Computed values

initially bare monoclinic HfO2(-111), then modified (O replaced by 2 Cl: 3.1 per nm²), recoil ejection of HfCl from the surface, kick along the outward normal to the group HfCl as a whole with ligands that it shared with its neighbours, which has 4 Hf-O, 1 Hf-Cl and 1 Cl-Hf bonds to the surface and whose Hf lies 2.33 Å below the highest atom, 1.31 nm² cell at 0 K; HSE06 on r2SCAN geometries (remark: not checked against measurements); neutral HfCl removal energy at frozen geometry: 19.66 eV